r2SCAN+rVV10 gives a neutral C atom on As's site in unpassivated clean InAs(110) surface (slab model with a 1.57 nm² lateral cell) a bond-averaged d(C–host) for C in the surface atomic layer of 2.18 Å, a d_mean of the C–host bonds, C in the 2nd atomic layer of 2.22 Å, an average bond length between C in the third atomic layer and its host neighbors of 2.23 Å, an average C–host bond length in the fourth layer of 2.23 Å and an average bond length between a C atom in the sixth atomic layer and its host neighbors of 2.23 Å.